CaGeF6 (Fm-3m): theory against experiment

Lattice constant a: calculated: r2SCAN meta-GGA 8.082 Å; HSE06 hybrid DFT 8.108 Å | expt.: 7.96 Å (ordered ReO3 type, high-temperature form, at or above 390 K)